crystal, symmetry, system, functional, result
tetragonal Na2AgAl4Ge2, I4/mmm, (001) slab, r2SCAN, surface energy per unit area 0.26 J m-2
tetragonal LiCuMn5Te8, P-42m, anion: Te, r2SCAN, hydrolysis energy (forming H2Te) -0.01 eV per H₂O
orthorhombic LiYTi2O6, Pmc2_1, -, r2SCAN, total magnetic moment per atom 0.00 μB per atom
triclinic BeB2O4, P-1, -, "r²SCAN, Reuss's bound at 300 K", r2SCAN-calculated K_Reuss at room temperature 250.0 GPa